Calculated properties

Formula; Case; Theory; Clamped-ion piezoelectric coefficient e33 [C/m2]; e33 (internal-strain contribution) [C/m2]; Clamped-ion elastic stiffness constant c33 [GPa]
polar orthorhombic (Pca21) HfO2 with Sc on 6.25% of the cation sites and Mo on 3.12% of the cation sites; stress-free, one quasi-random Hf29Sc2MoO64 cell, single domain, axis 1 the long one and 3 along the polarization as counted from fluorite; r2SCAN+rVV10; 0.62; -2.12; 452
wurtzite ZnO with Cd on 8.33% of the cation sites; (0001) film at +2% biaxial strain, one quasi-random Zn44Cd4O48 cell, single domain; r2SCAN+rVV10; -0.61; 2.30; 272